HSE06 + transition-state theory with a kT/h prefactor predicts that a near-interface Hf-O bond (regular, non-defective) in the HfO2/Ge(001) stack (1.8 Å into the amorphous HfO2 from interface 1, the upper (001) face of Ge against HfO2, total charge 0, reaction: among the atoms of Hf-O + HF, a step that breaks O-Hf, O-Hf, O-Hf, O-Hf, Hf-O and O-H and forms O-Hf and O-H) (remark: one path at one site in one model; a more direct path may be much lower; not checked against measurements) has a log10 of the zero-point-energy-corrected forward reaction frequency in Hz (s⁻¹) at 125 °C of -9.3, a log10 of the zero-point-energy-corrected forward reaction frequency in Hz (s⁻¹) at 400 °C of 0.0, a zero-point-corrected log10 of the reverse reaction rate in s⁻¹ at 125 °C of -17.3 and a zero-point-corrected log10 of the reverse reaction rate in s⁻¹ at 400 °C of -4.7.
r2SCAN+rVV10 on rescaled PBEsol geometries gives a large two-dimensional adatom island on the (0001) face of Ti (titanium) [P6_3/mmc] (bulk-terminated (1×1) surface, Wulff construction at T = 0 K using the close-packed A/B steps in alternation plus the open [1-100] step) (remark: this method missed its lab check; run without spin, though a magnetic state lies lower) a ratio of maximum to minimum island width of 1.15, a perimeter fraction of close-packed steps (alternating A/B) of 100 % and a total length of open steps running along [1-100], normalised to the island perimeter of 0.0 %.
LAK on r2SCAN geometries gives a Ga atom (bonded to 5 O; to 4 O without the defect; 3.97 Å from the defect) at interstitial H (charge -1; as a hydroxyl; nearest metals In at 2.4 Å, Ga at 2.5 Å, In at 2.8 Å, In at 2.8 Å and In at 3.2 Å) in amorphous In-Ga-Zn-O (In:Ga:Zn = 2:1:1) (remark: such values missed their lab check; a learned potential made the glass; it may ionize in a larger cell; metals trap two of the electrons, and in HSE06 such forms are almost never as stable as charge +1; includes a lasting rearrangement of the glass) a ⁷¹Ga quadrupole coupling constant (C_Q) of -13.5 MHz.
HSE06 predicts that Hf on La's site next to a vacancy of O in hexagonal La2O3 [P-3m1] (in its lowest form at each charge) (remark: an unsure charge correction; not checked against measurements) has a relaxation volume (charge state +3, electron reservoir at the VBM) of -2.3 Å3 and a relaxation volume of the defect with charge +3, electron chemical potential at the CBM of 0.2 Å3.